Calculated properties

When orthorhombic Cu3Pt3NiSn (Amm2) is calculated with PBEsol+DMFT, the computed band gap is 0.00 eV.
We ran AM05 on FePd4Ni4 (I4/mmm) (+3% biaxial strain in the (110) plane) and found that its computed band gap is 0.00 eV.
When monoclinic CuAgSbO3 (Pc) is calculated with GW (G0W0@r2SCAN), the computed band gap is 2.01 eV.
We ran PBEsol+DMFT on V2NiAs (P21/m) and found that its computed band gap is 0.00 eV.
When monoclinic CuMgAlSe3 (Cm) is calculated with HSE06, the computed band gap is 1.90 eV.
When tetragonal Ir2RhCo4Ni (P4/mmm) is calculated with HLE17, the computed band gap is 0.00 eV.
We ran vdW-DF2 on hexagonal ordered Hf0.5Zr0.5N (P-6m2) (initialized in the P-6m2 phase) and found that its computed band gap is 0.00 eV.
When α-cristobalite SiO2 (P41212) (strained +1.5% in shear between [001] and [110]) is calculated with HSE06, the computed band gap is 7.41 eV. Experiment gives unstrained SiO2 (phase not stated) a band gap of 9.0 eV (300 K).